Calculated properties

Within PBE+D3(BJ), a two-dimensional crystal of MoW2S3Se3 (space group Cm) (1 ML) is found to have a mean electron effective mass of 0.48 electron masses.
Ta2YLaO8 (space group C2) was studied in DFT-PBE, where its mean electron effective mass equals 1.36 electron masses.
GaBAl6N8 (space group Cm) was studied in DFT-PBE, where its mean electron effective mass equals 0.31 electron masses.
Within DFT-PBE, Al6Ga4In2As3P9 (space group P1) is found to have a mean electron effective mass of 0.34 electron masses.